Simulation summary

| crystal | space group | method | CH3 adsorption energy (r2SCAN) [eV] |
|---|---|---|---|
| Co8Ga7Ge5 | P3m1 | r2SCAN | 0.54 |